Calculated properties

1. Pt₂B (Pnnm): PET-OMat-S (machine-learned potential) (remark: without LO-TO splitting) highest-frequency Γ mode without LO–TO splitting 595 1/cm